When V2O(PO4) (space group I41/amd) is calculated with r2SCAN, the ΔH_f is -2.54 eV atom⁻¹.

We ran r2SCAN on calcium bismuth oxide (Ca2Bi2O5) (space group P-1) and found that its ΔH_f is -2.17 eV atom⁻¹.